First-principles data

At the DFT-HSE06 level, ordered Cd0.25Zn0.25Hg0.5S0.25Te0.75 in No. 38 (biaxially strained by -2.4% in the (001) plane) shows a calculated direct band gap of 0.625 eV, a total energy per atom referenced to zero strain of 6.078 meV/atom and a mean in-plane normal stress in the tension-positive convention of -1.268 GPa.